## monoclinic Na5V2N5 (space group C2/m)
r²SCAN results
mean Bader basin volume (Na): 8.3 Å³
mean Bader basin volume (V): 8.4 Å³
mean Bader basin volume (N): 18.2 Å³